First-principles data

With AM05, we obtain for Mg4STe3 in R3m a theoretical smallest direct gap of 1.855 eV. With evGW@r2SCAN, we obtain for LaYO3 in P-3m1 a theoretical smallest direct gap of 6.232 eV. Calculations on Al5C3N in P63mc (under uniaxial strain of -0.5% in the [11-20] direction) with HISS yield a theoretical smallest direct gap of 2.905 eV. Calculations on WAlS4 in C2/m with r2SCAN meta-GGA (remark: doubtful: the gap is so narrow that the bands may be crossed or inverted) yield a theoretical smallest direct gap of 0.657 eV. With r2SCAN+SOC, we obtain for GaAl3BP5 in R3m (at the lattice parameters of GaAl3BAs5) a theoretical smallest direct gap of 0.897 eV. With OFR2, we obtain for Sr2CdO3 in Imm2 (+2.4% biaxial strain parallel to (001)) a theoretical smallest direct gap of 1.515 eV. With rVV10, we obtain for InGa3Te3S in P3m1 a theoretical smallest direct gap of 0.230 eV. Calculations on RbNaZnS2 in C2/c (+5.4% shear strain between [010] and [100]) with DFT-LDA yield a theoretical smallest direct gap of 2.167 eV. Calculations on BiSb3S4Te2 in Cm with HSE06+D3(BJ) yield a theoretical smallest direct gap of 0.945 eV. With HSE06 hybrid DFT, we obtain for SnSi7 in I-42m a theoretical smallest direct gap of 1.188 eV. Calculations on Na2YAuI5Br in P1 with revM06 yield a theoretical smallest direct gap of 5.266 eV. With evGW0@r2SCAN, we obtain for Ca6S5Se in C2/m (under uniaxial strain of -3% in the [100] direction, other dimensions fixed) a theoretical smallest direct gap of 4.935 eV. Calculations on CaSnTe2 in R-3m (at the lattice parameters of SrSnTe2) with DD-r2SCANH yield a theoretical smallest direct gap of 1.742 eV. With HSE12, we obtain for Na2MgZrSe4 in P2/m (-0.5% biaxial strain parallel to (010)) a theoretical smallest direct gap of 1.767 eV. With DFT-LDA, we obtain for RaHfO3 in Pm-3m a theoretical smallest direct gap of 3.587 eV. Calculations on Ag2ScF5 in Immm (at 6 GPa) with r2SCAN+SOC yield a theoretical smallest direct gap of 1.997 eV.